Simulation summary

At the DFT (r2SCAN) level, In$_{2}$Ca$_{2}$O$_{5}$ (space group Pnma) shows a density of 5.07 g/cm³, an energy above competing phases of 70 meV/atom and a cohesive energy of 4.98 eV/atom.
According to r2SCAN+U, TaCoNaO$_{4}$ (space group C2/m) has a density of 6.51 g/cm³ and an energy above competing phases of 185 meV/atom.